a collision-limit estimate on PBE0-D3(BJ) run on gas-phase reaction AlMeCl2(SMe2) → AlMeCl2 + Me2S (remark: not checked against measurements) finished: log10 of the upper-bound first-order rate constant (s⁻¹) in the high-pressure limit at 200 °C = 6.1, log10 of the upper-bound first-order rate constant (s⁻¹) in the high-pressure limit at 300 °C = 8.1, log10 of the upper-bound first-order rate constant (s⁻¹) in the high-pressure limit at 400 °C = 9.6